## Mg and W co-doped wurtzite AlN (25% and 8.33% of cation sites, respectively), no applied stress, one SQS realization with cell contents Al₃₂Mg₁₂W₄N₄₈
r2SCAN+rVV10 results
average Z*_Born(Al) for directions perpendicular to c: 2.62 e
mean Born effective charge of aluminum parallel to the c axis: 2.76 e
average Z*_Born(W) for directions perpendicular to c: 3.35 e
mean Born effective charge of tungsten parallel to the c axis: 4.16 e
average Z*_Born(Mg) for directions perpendicular to c: 1.88 e
mean Born effective charge of magnesium parallel to the c axis: 2.05 e

## gas-phase reaction C6H5NH2 + SiH(OSiH3)3 → H2 + Si(OSiH3)3(NHC6H5), second reactant: a molecular model of a hydride; surface modeled: silica
transition-state theory with Eckart tunneling on PBE0-D3(BJ)//ωB97X-D3(BJ) results
remark: not checked against measurements
common logarithm of the high-pressure limiting rate coefficient in cm³ molecule⁻¹ s⁻¹ at 100 °C: -35.5
common logarithm of the high-pressure limiting rate coefficient in cm³ molecule⁻¹ s⁻¹ at 200 °C: -31.6
common logarithm of the high-pressure limiting rate coefficient in cm³ molecule⁻¹ s⁻¹ at 300 °C: -29.0
common logarithm of the high-pressure limiting rate coefficient in cm³ molecule⁻¹ s⁻¹ at 400 °C: -27.1

## bixbyite In₂O₃, Al-on-In substitution, indium site of S₆ point symmetry, charge q = +2, scattering from mobile carriers omitted, [defect] = 1 × 10²⁶ m⁻³
r2SCAN + T-matrix and Boltzmann transport results
remark: this method missed its lab check on dopants that give free carriers; the defect's scattering is probably a little low
average inverse relaxation time for phonon-defect scattering at 0.5 THz: 0.15 ns⁻¹
average inverse relaxation time for phonon-defect scattering at 1 THz: 2.9 ns⁻¹
average inverse relaxation time for phonon-defect scattering at 1.5 THz: 23 ns⁻¹
average inverse relaxation time for phonon-defect scattering at 2 THz: 80 ns⁻¹
average inverse relaxation time for phonon-defect scattering at 3 THz: 110 ns⁻¹
average inverse relaxation time for phonon-defect scattering at 4 THz: 120 ns⁻¹

## pair of neutral Mn and Nb atoms in vacuum, spin-polarized (unrestricted), lowest state found
scalar-relativistic r2SCAN results
number of unpaired electrons (nα − nβ) at r = 0.6 Å: 2
number of unpaired electrons (nα − nβ) at r = 0.7 Å: 0.00
number of unpaired electrons (nα − nβ) at r = 0.8 Å: 0.00
number of unpaired electrons (nα − nβ) at r = 0.9 Å: 0.00
number of unpaired electrons (nα − nβ) at r = 1 Å: 0.00
number of unpaired electrons (nα − nβ) at r = 1.1 Å: 0.00

## dissociative electron attachment to gas-phase SiF₃(OCH₂CF₃) producing SiF₃⁻ and OCH₂CF₃
B2GP-PLYP-D3(BJ)//ωB97X-D3(BJ) results
remark: not checked against measurements
thermodynamic threshold energy at 0 K: 3.06 eV

## AlMe2Cl adsorbed on Mo(110), with half a layer of O in threefold hollows (2×1), coverage 0.89 per nm², reacted: split into AlCH3Cl (on Mo and O) and CH3 (on Mo), 1 Al-C bond opened
rev-vdW-DF2 results
remark: not checked against measurements; counts from the monomer, though the vapour can be largely dimers; other products may be lower
energy change on reactive adsorption of the gas-phase molecule (negative if exothermic): -2.41 eV

## a shorted capacitor of wurtzite GaN (0001) between Ru(0001) electrodes, 8 cation planes thick, hcp Ru strained to fit the film, abrupt single-domain model
r2SCAN+rVV10 results
remark: the same calculation in HSE06 missed its lab check; in GaN, electron barriers came out too high and hole barriers too low
electron barrier height for polarization directed away from the interface: 0.98 eV
n-type SBH (polarization into the interface): 1.54 eV
depth of the valence-band maximum below the electrode Fermi level (P away from the interface): 1.32 eV
p-type Schottky barrier with polarisation pointing towards the interface: 0.76 eV

## SnF₄(s) in I4/mmm, etch reaction SnF4(s) + Hhfac(g) → SnF3(hfac)(g) + HF(g)
r2SCAN+rVV10 results
net reaction energy per atom removed: 1.90 eV

## IrH(CO)₃ adsorbed on the Al/Ir termination of IrAl(110)
rev-vdW-DF2 results
remark: some starts fell apart, so it may be short-lived
adsorbate net charge from Bader charge analysis: -0.98 e
adsorption-induced work function shift Δφ for a surface area of 1.02 nm² per adsorbate: 0.39 eV
top harmonic vibrational frequency of the adsorbed species: 2026 cm-1

## OH-terminated amorphous SiO₂ (4.1 OH nm⁻²), butylsilane adsorbed, lateral cell area 1.45 nm², under 10 Pa of gas
transition-state theory on rev-vdW-DF2//r2SCAN+rVV10 results
remark: not checked against measurements; one patch of a glass that a learned potential made; the slab has a lower form
common logarithm of the fraction of sites occupied by the intact molecule at equilibrium at 250 °C, disregarding reactions: -7.5

## C in Fd-3m, Cl on C's site, charge +1, spin 1, about C2v symmetry, nucleus: C with 4 C at 1.52 to 1.55 Å, 2.26 Å from the atom with the most spin, mean of 2 alike
DD-PBE0 on HSE06 geometries results
¹³C Fermi contact term a: 13.9 MHz
dipolar ¹³C hyperfine coupling constant T (A∥ = a_iso + 2T): 1.21 MHz
net unpaired spin inside the atomic Voronoi polyhedron: 0.023 electrons

## wurtzite GaN doped with 16.7% In on the cation sites, zero external stress, single Ga₄₀In₈N₄₈ SQS cell, lowest-lying free (unconstrained) switching path found, 48-f.u. cell
DFT (LDA) results
remark: not checked against measurements
polarization reversal barrier: 119.9 meV per formula unit

## the aqueous conversion of [Pb(C2H7NO)(H2O)4]²⁺ (distorted pentagonal pyramidal, singlet, ligand bound by 1 alcohol OH and 1 amine N, protonated at coordinated alcohol O) to [Pb(C2H7NO)(H2O)3]²⁺ (square pyramidal, singlet, ligand bound by 1 alcohol OH and 1 amine N, protonated at coordinated alcohol O), balanced by liquid water; ligand, in any protonation state: ethanolamine
ωB97M-V/SMD//B3LYP-D4 with no outer waters results
remark: not checked against measurements
ΔG°(25 °C): -2.0 kJ mol⁻¹

## a single Pt adatom on bare NiSi(010), in the setting Pnma, whose b is the shortest axis
r2SCAN+rVV10 results
remark: this method missed its lab check on barriers; probably depends on the cell's size; the thin slab distorts; the surface is metastable, as it has a lower form
Ed (hopping, easiest direction): 0.784 eV
hopping diffusion barrier along the second easiest direction: 2.439 eV

## AlN(101̄0) fully covered with Al-OH and N-H groups (one OH per top Al, one H per top N), Cl atom (in Cl3Hf; bonded to Hf; one of 3 alike) of the adsorbed product of the step O-H* + HfCl4 → O-HfCl3* + HCl, adsorbate coverage of 1.08 per nm²
HSE06 ΔSCF on r2SCAN+rVV10 geometries results
remark: its lab check passed, but had no case like this; the surface is metastable, as it has a lower form; the product may have lower forms
chlorine 2p3/2 ionisation energy referred to the adsorbate-free surface's vacuum level after calibration against a single measured line: 203.50 eV

## H/Ge(001)-(2×1), H-covered everywhere but the reaction site, reaction SiH3CH3(g) → SiH2CH3* + H* (dissociative adsorption) at the two atoms of one dimer (bare Ge and bare Ge), A = 2.56 nm² per surface cell
r2SCAN+rVV10 results
zero-point energy correction to the activation energy from the adsorbed state: -0.04 eV
ZPE contribution to the saddle-point energy relative to the separated reactants: -0.02 eV
ΔE_ZPE of adsorption, prior to reaction: 0.02 eV
difference in zero-point energy between the product and the separated reactants (product minus reactants): 0.02 eV

## a free-standing (100) film of 2 cation layers cut from monoclinic (P21/c) ZrO2, bare
one-shot HSE06 on r2SCAN+rVV10 orbitals and geometries results
remark: not checked against measurements; the k-mesh can miss a band edge
electron affinity from the bulk CBM, averaged over both surfaces: 2.92 eV

## wurtzite AlN with Mg on 4.17% of the cation sites and Ta on 2.08% of the cation sites, stress-free, one quasi-random Al45Mg2TaN48 cell, uniform polarization reversal through the layered hexagonal structure
HSE06 on r2SCAN+rVV10 geometries results
remark: not checked against measurements
polarization reversal barrier: 191.1 meV per formula unit

## a-InGaZnO₄ obtained at a quenching rate of 3 K ps⁻¹, O atom (bonded to 2 In, 1 Ga and 1 Zn; 3.96 Å from the defect) at interstitial H (charge +1; as a hydroxyl; nearest metals Zn at 2.3 Å, Ga at 2.4 Å, Zn at 2.4 Å, In at 2.6 Å and Zn at 2.7 Å)
DFT-r2SCAN results
remark: such values missed their lab check; a learned potential made the glass; the sign means little, as η is near 1
¹⁷O quadrupole coupling constant (C_Q): -3.38 MHz
asymmetry parameter η of the electric field gradient tensor: 0.95

## 2H-WSe₂ in P6₃/mmc, Sr-on-W substitution, using elemental reference phases for the atomic chemical potentials
rev-vdW-DF2 with HSE06 band edges results
remark: not converged with the cell's size; not checked against measurements
defect formation energy with EF halfway between the VBM and CBM: 2.22 eV
favored charge state for the Fermi level at the gap center: -1 e

## Si, complex of substitutional Sn and substitutional Zn, charge -2, atom: Sn with 1 Zn at 2.52 Å and 3 Si at 2.54 Å, part of the defect
HSE06 ΔSCF on r2SCAN geometries results
remark: such values missed their lab check, which had only other elements; one k-point can split like atoms by about 0.3 eV
Sn 3d core-level binding energy shift relative to substitutional Sn on the Si site in charge state 0: -1.20 eV

## 4H phase of SrHfO₃, at zero stress
HSE06 on r2SCAN+rVV10 geometries results
remark: not checked against measurements; the 4H hexagonal cell's phonons weren't tested
energy relative to perovskite: 600.1 meV per formula unit

## the reaction CH2CN* → CH2* + CN* on Si-terminated IrSi(011) (axes b < a < c)
harmonic transition-state theory on optB88-vdW//rev-vdW-DF2 results
remark: the same calculation in rev-vdW-DF2 missed its lab check on barriers; the barrier may be far too high, as the path may not begin at the reactant's lowest pose
base-10 logarithm of the forward reaction rate constant in s⁻¹ at 200 °C: -2.7
base-10 logarithm of the forward reaction rate constant in s⁻¹ at 300 °C: 0.0
base-10 logarithm of the forward reaction rate constant in s⁻¹ at 400 °C: 1.8
log10 of the site-normalized backward rate constant in s⁻¹ at unit coverages, 300 °C: 5.1

## gas-phase reaction Ru(cymene) + Si(NH2)4 → RuH(NHSi(NH2)3)(cymene), second reactant: a molecular model of an amino group; surface modeled: silicon nitride; cymene: p-cymene
transition-state theory with Eckart tunneling on ωB97M-V//ωB97X-D3(BJ) (ωB97X-V for some structures) results
remark: not checked against measurements; another of the model's groups binds in the highest saddle, which may lie too low; needs a change of spin, so may be far slower; overstated, as the saddle lies below the reactants
log10 of the singlet-channel high-pressure limiting rate coefficient in cm³ molecule⁻¹ s⁻¹ at 100 °C: -9.6
log10 of the singlet-channel high-pressure limiting rate coefficient in cm³ molecule⁻¹ s⁻¹ at 200 °C: -9.5
log10 of the singlet-channel high-pressure limiting rate coefficient in cm³ molecule⁻¹ s⁻¹ at 300 °C: -9.9
log10 of the singlet-channel high-pressure limiting rate coefficient in cm³ molecule⁻¹ s⁻¹ at 400 °C: -10.7